Calculated properties

- Cu3TaSe4 in P-43m: vdW-DF-cx formation energy -0.4 eV per atom
- Ca2Pd3Sb4 in I4/mmm: r²SCAN formation energy -0.8 eV per atom
- gadolinium gallium chloride (GdGaCl) in P-3m1: r2SCAN+rVV10 formation energy -1.6 eV per atom
- strontium manganese bismuth oxide (Sr₃MnBi₂O) in P4/nmm: r²SCAN formation energy -1.4 eV per atom